Simulation summary

Formula	Symmetry	Functional	Remark	Energy relative to the P312 order [meV/atom]
MgTlO6Br	P-31m, no. 162	SCAN	doubtful: it includes the strain energy of another functional's geometry	366.0
ZrTiWTe6	P-31m	PET-MAD-S 1.6 (machine-learned potential)	doubtful: it includes the strain energy of another functional's geometry	-5.996
CsGeBiI6	P-31c, no. 163	LDA	doubtful: it includes the strain energy of another functional's geometry	0.039
CdGeTeO6	P-31m, no. 162	rSCAN	doubtful: it includes the strain energy of another functional's geometry	232.7
CsSnBiBr6	P-31m	PBEsol+D3(BJ)	doubtful: it includes the strain energy of another functional's geometry	51.41
LaSnSbO6	P-31m, no. 162	HSE12	doubtful: it includes the strain energy of another functional's geometry	42.26
LaPtSbO6	P-31c	revM06	doubtful: it includes the strain energy of another functional's geometry	-0.095
RbCaSbBr6	P-31m, no. 162	r2SCAN+rVV10	doubtful: it includes the strain energy of another functional's geometry	68.09
RbLiPtF6	P-31c, no. 163	HSE06	doubtful: it includes the strain energy of another functional's geometry	0.008